Simulation summary

Al7P4As2Sb (Cm) was studied in DFT-r2SCAN (remark: doubtful), where its CBM effective mass equals 0.33 m_0.
beta-Cu2HgI4 (I-42m) (-2.4% biaxial strain in the (100) plane) was studied in DFT (LDA), where its CBM effective mass equals 0.16 m_0.
Within DFT-PBEsol, ordered Ba0.5Sr0.5ZrO3 (P4/mmm, No. 123) (+1% biaxial strain in the (001) plane) is found to have a CBM effective mass of 0.49 m_0.
Within DFT-r2SCAN, Ga3Al4NAs6 (R3m) (remark: doubtful: the gap is so narrow that the bands may be inverted) is found to have a CBM effective mass of 0.11 m_0.
Hg2ZnTe3 (C2, No. 5) (-1% biaxial strain in the (001) plane) was studied in DFT-PBE, where its CBM effective mass equals 0.23 m_0.
Within DFT-PBEsol, ordered Mg0.25Hg0.25Zn0.5Te (P-4m2, No. 115) (-1.5% uniaxial strain along [100]) is found to have a CBM effective mass of 0.06 m_0.
Within DFT-r2SCAN, Na3AsSe3 (R3c, No. 161) (on the lattice of Ag3AsSe3) is found to have a CBM effective mass of 0.94 m_0.
Within DFT-PBEsol, ordered Ga0.375Al0.625N (Cm, No. 8) (-1.5% biaxial strain in the (001) plane, other dimensions held) is found to have a CBM effective mass of 0.28 m_0.
Within LAK, ordered Mg0.5Zn0.5Cl2 (P-4m2, No. 115) (+2% uniaxial strain along [110]) is found to have a CBM effective mass of 0.44 m_0.
ordered Zr0.5Hf0.5O2 (P2_1/m, No. 11) was studied in DFT-PBEsol, where its CBM effective mass equals 1.91 m_0.
ordered Sn0.25Si0.75C (Pmm2, No. 25) was studied in GFN1-xTB (tight binding), where its CBM effective mass equals 0.41 m_0.
Within DFT (LDA), ordered CdS0.5Se0.5 (R3m, No. 160) is found to have a CBM effective mass of 0.06 m_0.